{"compound": "orthorhombic Ta-V-W-Cr compound Ta3VWCr", "space_group": "#44", "method": "rVV10", "remark": "doubtful: it includes the strain energy of another functional's geometry", "ΔH_mix relative to Ta4WCr (P4/mmm) and V4WCr (P4/mmm) [meV atom⁻¹]": 37.43}
{"compound": "tetragonal Ta-V-W-Cr compound Ta2V2WCr", "space_group": "#99", "method": "LDA", "remark": "doubtful: it includes the strain energy of another functional's geometry", "ΔH_mix relative to Ta4WCr (P4/mmm) and V4WCr (P4/mmm) [meV atom⁻¹]": 23.41}